At the r2SCAN level, oxygen solute at the Σ3[1-10](111) symmetrical tilt grain boundary in body-centered cubic molybdenum (substituting for Mo 1.3 Å from the boundary plane, one solute atom per 0.69 nm²) (remark: this method missed its lab check) shows an impurity segregation energy, bulk Mo interstitial site as zero (negative = exothermic segregation) of -1.77 eV.